dissociation of IrO(acac)* into Ir(acac)* and O* on Ir(100), acac: acetylacetonate by rev-vdW-DF2 -> iridium-oxygen distance in the activated complex (bond being broken) 2.63 Å, rigid-slab imaginary frequency at the first-order saddle point, given as a positive number 153 cm^-1, net Bader charge on the adsorbate in the activated complex -1.16 e, ΔZPE‡ (forward) -0.03 eV